Simulation summary

SrAl2Cl8 (I41/acd) by r2SCAN+rVV10 → me* in the ab plane 0.47 m_0, electron effective mass along [001] 0.45 m_0